crystal; case; theory; remark; C 1s core-level shift relative to the same site in the perfect crystal [eV]; C 1s XPS chemical shift vs. the mean of all carbon sites in the defect-free crystal [eV]
4H-SiC; C-site vacancy adjacent to a substitutional B impurity at the Si site, 4H polytype, charge +1, on the C site with 4 Si at 1.88 to 1.90 Å and the Si site with 4 C at 1.89 to 1.90 Å, atom: C with 1 B at 1.64 Å and 3 Si at 1.91 to 1.92 Å, 1.6 Å from the defect; PBEsol ΔSCF on r²SCAN geometries; such values missed their lab check; 0.47; 0.49